First-principles data

PBE+D3(BJ) gives a nanosheet of 6H-lead(II) iodide (space group P3m1) (3-layer-thick film) a cleavage energy Ecl of 0.2 J/m2. PBE+D3(BJ) gives a nanosheet of rhombohedral CdHfCl6 (space group R3) (2-layer-thick film) a cleavage energy Ecl of 0.2 J/m2. PET-OMat-S+D3(BJ) (machine-learned potential) predicts that a nanosheet of tetradymite-type Bi2Se2Te (2-layer-thick film) has a cleavage energy Ecl of 0.3 J/m2. PBE+D3(BJ) gives a nanosheet of γ-gallium(II) selenide (space group R3m) (layer count 1) a cleavage energy Ecl of 0.3 J/m2.